Sc5InN6 (C2/m, No. 12), neutral nitrogen monovacancy (VN) (next to 1 In and 5 Sc), 24-atom host supercell
functional: revPBE
calculated width of the largest electronic gap close to EF: 0.605 eV
calculated energy gap between occupied and unoccupied states: 0.000 eV

beta-Li3PO4 (Pmn21)
functional: PBEsol
harmonic mean of the directional hole effective masses: 3.134 m_e

molybdenum disulfide (MoS2), two-dimensional structure
functional: HSE06@PBE
calculated width of the largest electronic gap close to EF: 2.224 eV
calculated energy gap between occupied and unoccupied states: 2.224 eV

(001) clinopyroxene magnesium metagermanate surface, 10.2 Å thick
functional: PBE
CBM depth below vacuum: 3.55 eV

Si3Ge3N8 (C2)
functional: PBE
remark: doubtful: it includes the strain energy of another functional's geometry
formation energy from the elements: -0.41 eV atom⁻¹

Nb2MoWS4Se4 (Pm)
functional: SCAN
remark: doubtful: it includes the strain energy of another functional's geometry
ΔH_mix relative to NbWS2Se2 (Pm) and NbMoS2Se2 (Pm): 2.969 meV atom⁻¹

AlAs, (110) film, about 12 Å thick, with Sb for the outermost As
functional: rSCAN
CBM depth below vacuum: 4.28 eV

Ge3Hf3N8 (P-6, No. 174), bismuth replacing germanium (BiGe), 1 out of 6
functional: r²SCAN
remark: doubtful: it includes the strain energy of another functional's geometry
energy of substitution: 3.28 eV